Computed values

DFT-r2SCAN run on NiCu3Al2 (space group Cmmm, orthorhombic) finished: n(Ni 3d) per atom summed over filled states = 9.0, centre of gravity of the occupied Ni 3d states with respect to the Fermi energy = -1.89 eV, n(Cu 3d) per atom summed over filled states = 9.7, centre of gravity of the occupied Cu 3d states with respect to the Fermi energy = -3.67 eV, n(Al 3p) per atom summed over filled states = 2.6, centre of gravity of the occupied Al 3p states with respect to the Fermi energy = -4.33 eV